Simulation summary

Task: estimate the HISS result for C on O's site near the interface of amorphous SiO2 on β-Ga2O3(-201) (3.2 Å into the β-Ga2O3 from interface 1) (remark: one site in one model; shallow levels aren't counted; includes a wider rearrangement of the stack; its depth differs with its charge).
Answer: favoured charge state q at E_F = E_VBM of β-Ga2O3 6 e and stable charge with the Fermi level at the CBM of β-Ga2O3 -2 e